MgZnSe2 (P-4m2, tetragonal), point defect Ga(Mg), alloy with ordered site occupancies by r²SCAN+rVV10 -> gallium Bader net charge at a total defect charge of +1 1.12 e
GaN(0001):F (3 F per 4 top Ga), top Ga atom (originally bonded to 3 N and 3 F) carrying 3 Me2amd (the surface has 3 F fewer; Me2amd = N,N'-dimethylacetamidinate), surface area of 1.40 nm² per cell by r²SCAN+rVV10 (remark: a state may be metastable; the polar slab has an unscreened field) -> Bader charge q of the gallium atom 1.87 e, total net charge on the ligands (Bader) -1.44 e, outward shift of the Ga atom 3.41 Å, minimum Ga-surface bond length 1.93 Å, remaining surface coordination of the Ga atom, ligands excluded 1